Compound  Symmetry  System  Method  Remark  Result
TaRuSb  F-43m  As on Sb's site, in the growth that favours it most  r2SCAN with HSE06 band edges  -  formation energy with Fermi level at valence band top (charge 0) 0.23 eV
tetragonal Mg7Sn  I4/mmm, #139  (1 0 1) surface plane, top layer half a plane of Sn, then Mg  r²SCAN  -  work function 3.90 eV
cubic BiDyNi  F-43m, #216  N at the Bi position (N_Bi)  r2SCAN with HSE06 band edges  4f levels left out  transition level above valence band (0/-1) 0.06 eV; transition level below conduction band (0/-1) 0.24 eV; transition level above valence band (-1/-2) 0.25 eV; transition level below conduction band (-1/-2) 0.06 eV
orthorhombic O8PbSe2U  Pmc2_1, #26  Cl at the O position (Cl_O), site 4c at 0.35 0.35 0.61, in the growth that favours it most  r2SCAN with HSE06 band edges  -  formation energy with Fermi level in mid gap 0.81 eV
monoclinic silver zinc phosphate (AgZnPO4)  P2_1/c, #14  Li at the Zn position (Li_Zn), in the growth that favours it most  r2SCAN with HSE06 band edges  further charges may be stable  formation energy with Fermi level in mid gap 0.46 eV
orthorhombic yttrium(III) fluoride  -  Na_i diffusion, +1 charge state  HSE  this method missed its lab check  migration barrier (along [0 1 0]) 1.18 eV
Ca2SiS4  Pnma  V on Ca's site, site 4c at 0.23 0.25 0.48  r2SCAN with HSE06 band edges  -  transition level above valence band (+2/+1) 0.28 eV; transition level below conduction band (+2/+1) 3.97 eV; transition level above valence band (+1/0) 1.33 eV; transition level below conduction band (+1/0) 2.92 eV; transition level above valence band (0/-1) 4.13 eV; transition level below conduction band (0/-1) 0.12 eV
Tb(HCO2)3  R3m  (11-20) surface, ending in O over H, C and O  r²SCAN  4f levels left out  tensile surface stress averaged over directions 0.4 N/m